{"compound": "MnSn4Te5", "space_group": "I4", "method": "GGA-PBEsol", "remark": "not the ground state", "lattice constant a [Å]": 9.739, "lattice constant c [Å]": 6.232}
{"compound": "AgBC4N4", "space_group": "P-43m", "system": "P_N defect, substitution level 1/16", "method": "r²SCAN", "lattice constant a [Å]": 5.758, "mean distance from the doped site to its nearest neighbour [Å]": 1.538, "change in volume per atom [%]": 0.687}
{"compound": "BaCaPtAl", "space_group": "R3m", "system": "La_Ba defect, substitution level 1/7", "method": "r²SCAN", "lattice constant a [Å]": 4.369, "lattice constant c [Å]": 24.35, "mean distance from the doped site to its 6 nearest neighbours [Å]": 3.109, "change in volume per atom [%]": -0.710}
{"compound": "Pb7SnS6Se2", "space_group": "P-1", "system": "Bi_Pb defect (next to 5 S and 1 Se), substitution level 1/14", "method": "r²SCAN", "lattice constant a [Å]": 4.264, "lattice constant b [Å]": 7.367, "lattice constant c [Å]": 14.72, "mean distance from the doped site to its 6 nearest neighbours [Å]": 2.893, "change in volume per atom [%]": 0.407}